Simulation summary

formula	symmetry	case	method	remark	distance from the Si atom to its nearest neighbour, O (charge +2) [Å]	displacement of the Si atom from the lattice site (charge +2) [Å]
ordered Mg0.5Zn0.5O	Pmc21, No. 26	Si at the Zn position, an ordered alloy	HSE06 hybrid DFT	this charge state isn't settled	1.66	0.02